Simulation summary

Task: estimate the SCAN result for GaScO3 (R3c) (remark: doubtful: it includes the strain energy of another functional's geometry).
Answer: formation energy from the elements -2.96 eV atom⁻¹

Task: estimate the DFT-PBE result for WHfO4 (Cmmm).
Answer: formation energy from the elements -2.51 eV atom⁻¹

Task: estimate the DFT (r2SCAN) result for Yb2SO (P4/mmm).
Answer: formation energy from the elements -2.58 eV atom⁻¹

Task: estimate the DFT (r2SCAN) result for HfZrSiGeO8 (Imm2) (remark: doubtful: it includes the strain energy of another functional's geometry).
Answer: formation energy from the elements -2.96 eV atom⁻¹

Task: estimate the DFT-PBEsol result for Co4N (Pm-3m) (spins ferromagnetic).
Answer: formation energy from the elements 0.03 eV atom⁻¹

Task: estimate the PET-OMAD-S (machine-learned potential) result for Pt3Sn7 (Im-3m).
Answer: formation energy from the elements -0.34 eV atom⁻¹

Task: estimate the DFT-PBE result for Mn4CoB2P (I4/mcm).
Answer: formation energy from the elements -0.44 eV atom⁻¹

Task: estimate the DFT-PBE result for In5AlSb6 (Immm).
Answer: formation energy from the elements 0.08 eV atom⁻¹

Task: estimate the DFT-PBEsol result for AsGa2AlN4 (P-4m2) (remark: doubtful).
Answer: formation energy from the elements -0.30 eV atom⁻¹

Task: estimate the DFT (r2SCAN) result for Cs2GeCl6 (cesium hexachlorogermanate) (Fm-3m).
Answer: formation energy from the elements -1.65 eV atom⁻¹
As measured, Cs2GeCl6 (Fm-3m) has a formation enthalpy of -1451 kJ/mol (single crystal, 298 K).

Task: estimate the SevenNet-0+D3(BJ) (machine-learned potential) result for PbCd5S3Se3 (Cm).
Answer: formation energy from the elements -0.58 eV atom⁻¹

Q: What does RPBE give for ScIn2AlO6 (R3) (remark: doubtful: it includes the strain energy of another functional's geometry)?
A: The formation energy from the elements is -2.20 eV atom⁻¹.

Q: What does DFT-PBEsol give for AuAlPt2F12 (P-1)?
A: The formation energy from the elements is -1.71 eV atom⁻¹.

Q: What does DFT (LDA) give for ordered Ga0.125Al0.875N (Cm) (remark: doubtful: it includes the strain energy of another functional's geometry)?
A: The formation energy from the elements is -1.66 eV atom⁻¹.

Q: What does PW91 give for ZrTiSe4 (P-4m2) (remark: doubtful: it includes the strain energy of another functional's geometry)?
A: The formation energy from the elements is -0.91 eV atom⁻¹.

Q: What does PBE+D3(BJ) give for ordered W0.25Mo0.75S2 (Pm)?
A: The formation energy from the elements is -0.82 eV atom⁻¹.